Calculations on the N_O–Ti_In pair in c-In2O3 (charge +1, spin 1/2, on the In site with 6 O at a mean 2.19 Å, about C1 symmetry, nucleus: In with 5 O at 2.18 to 2.21 Å and 1 N at 2.28 Å, 2.28 Å from the atom with the most spin) with PBEsol on HSE06 geometries (remark: this charge is never the stable one) yield a ¹¹⁵In nuclear quadrupole coupling constant of 160 MHz and a Voronoi atomic spin population ρ of -0.001 electrons.